First-principles data

With DFT (PBEsol), we obtain for NbAl2Co [I4/mmm] (no spin) a density of states within about 0.4 eV of the Fermi energy of 1.150 states/eV per atom and a total energy with respect to the ferromagnetically initialised solution of 12.14 meV per Co atom.
Calculations on Zr$_3$Co$_3$Zn$_2$Hg [Amm2] (-4.5% biaxial strain in the (001) plane) with HISS yield a density of states within about 0.4 eV of the Fermi energy of 0.316 states/eV per atom, a spin polarization near E$_F$ of 9.38 % and a maximum site-projected spin moment of 1.794 Bohr magnetons.
With DFT (r2SCAN), we obtain for Cu2HgSnSSe3 [Aem2] a density of states within about 0.4 eV of the Fermi energy of 0.136 states/eV per atom and a total-energy difference E − E(ordered Cm) of 32.01 meV per atom.
With vdW-DF3-opt2, we obtain for Sc6As4TeS [C2/m] a density of states within about 0.4 eV of the Fermi energy of 0.366 states/eV per atom.
With v2-sregTM, we obtain for NbMo$_3$Se$_6$Te$_2$ [P3m1] (-1.6% biaxial strain in the (0001) plane) (remark: doubtful: the average over energy may be far from the value at the Fermi level itself, and can even change the other way) a density of states within about 0.4 eV of the Fermi energy of 0.297 states/eV per atom.
Calculations on Zr$_3$Ni$_4$Ge$_4$ [Immm] (-1.2% biaxial strain in the (001) plane) with DFT (r2SCAN) yield a density of states within about 0.4 eV of the Fermi energy of 0.406 states/eV per atom, an elastic strain energy of 4.883 meV per atom and an average in-plane stress (tensile positive) of -4.207 GPa.
With DFT (r2SCAN), we obtain for W2Rh2CoAl5 [P1] (P1 order) a density of states within about 0.4 eV of the Fermi energy of 0.414 states/eV per atom and a total-energy difference E − E(ordered C2/m) of -0.960 meV per atom.
With BLYP, we obtain for Nb$_2$IrCo [R-3m] a density of states within about 0.4 eV of the Fermi energy of 1.503 states/eV per atom and a maximum site-projected spin moment of 1.137 Bohr magnetons.
With BLYP, we obtain for Au8AgIn2 [C2/m] a density of states within about 0.4 eV of the Fermi energy of 0.291 states/eV per atom.
Calculations on GeSi$_3$C$_3$Sn [P3m1] (-3% uniaxial strain along [0001], other dimensions held) with hybrid DFT (HSE06) yield a density of states within about 0.4 eV of the Fermi energy of 0.074 states/eV per atom.
With hybrid DFT (HSE06), we obtain for Cr4AgHgSe8 [F-43m] a density of states within about 0.4 eV of the Fermi energy of 0.225 states/eV per atom, a spin polarization near E$_F$ of 39.90 % and a maximum site-projected spin moment of 3.164 Bohr magnetons.
With DFT (PBEsol), we obtain for FeIr3 [Pm-3m] (+0.8% uniaxial strain along [001]) a density of states within about 0.4 eV of the Fermi energy of 1.104 states/eV per atom, a maximum site-projected spin moment of 2.255 Bohr magnetons, a MAE per atom (> 0 for easy axis) of -1.437 meV per atom, a volumetric magnetocrystalline anisotropy K$_{mc}$ (positive for easy axis, negative for easy plane) of -17.15 MJ/m³, an orbital part of the moment on the most strongly magnetic element of 0.111 Bohr magnetons and an elastic strain energy of 0.916 meV per atom.
With DFT (r2SCAN), we obtain for Hf$_3$ZrPd$_4$Ge$_4$ [Cm] (+1% uniaxial strain along [100], other dimensions held) a density of states within about 0.4 eV of the Fermi energy of 0.242 states/eV per atom, an elastic strain energy of 1.138 meV per atom and a longitudinal stress in uniaxial tension (+) or compression (−) of 2.077 GPa.
With GFN1-xTB (tight binding), we obtain for Si$_5$Ge$_6$C [Pm] (at 3 GPa) a density of states within about 0.4 eV of the Fermi energy of 0.129 states/eV per atom.
With DFT (PBEsol), we obtain for CaTi2O4 [Cmcm] (+3% shear strain between [100] and [001]) a density of states within about 0.4 eV of the Fermi energy of 0.420 states/eV per atom, an elastic strain energy of 2.886 meV per atom and a stress in shear of 2.922 GPa.
With DFT-LDA, we obtain for Ti$_2$FeNi$_9$ [P4/mmm] a density of states within about 0.4 eV of the Fermi energy of 0.644 states/eV per atom, a spin polarization near E$_F$ of -22.31 % and a maximum site-projected spin moment of 2.875 Bohr magnetons.
Calculations on VSiC2 [P3m1] (+1% uniaxial strain along [11-20], other dimensions held) with DFT (r2SCAN) yield a density of states within about 0.4 eV of the Fermi energy of 0.362 states/eV per atom, an elastic strain energy of 1.378 meV per atom and a longitudinal stress in uniaxial tension (+) or compression (−) of 3.928 GPa.
Calculations on HfSn$_2$NbS$_8$ [C2/m] with hybrid DFT (HSE06) yield a density of states within about 0.4 eV of the Fermi energy of 0.213 states/eV per atom.
Calculations on Hf$_4$CuNi$_3$Ge$_8$ [I-42m] (on the lattice of Hf4CuAg3Ge8) with DFT (PBEsol) yield a density of states within about 0.4 eV of the Fermi energy of 0.620 states/eV per atom.
Calculations on RhSn$_4$ [P3$_1$21] (at 1 GPa) with DFT (PBEsol) yield a density of states within about 0.4 eV of the Fermi energy of 0.331 states/eV per atom.
With rVV10, we obtain for C$_8$H$_6$N$_2$O$_2$Te$_4$ [P-1] (at 1.5 GPa) a density of states within about 0.4 eV of the Fermi energy of 0.083 states/eV per atom.
With MS-PBEl, we obtain for RuCo$_2$Ni$_2$Si$_{10}$ [R3m] (-3.6% biaxial strain in the (0001) plane) a density of states within about 0.4 eV of the Fermi energy of 0.243 states/eV per atom.
With vdW-DF2, we obtain for Au$_3$NbTe$_4$ [Ima2] a density of states within about 0.4 eV of the Fermi energy of 0.493 states/eV per atom.
With DFT (PBEsol), we obtain for Sn5Ge10Pb [P3m1] (+2% biaxial strain in the (0001) plane) a density of states within about 0.4 eV of the Fermi energy of 0.139 states/eV per atom and an average in-plane stress (tensile positive) of 2.075 GPa.